Computed values

SnSb2Se5 in P1, no. 1
functional: r2SCAN+rVV10 shifted to the HSE06 gap
refractive index at long wavelengths: 2.71
electronic permittivity: 7.34
refractive index at 589 nm: 3.09
birefringence at long wavelengths: 0.335
birefringence at 589 nm: 0.437
onset of direct absorption at 1 per μm: 2.28 eV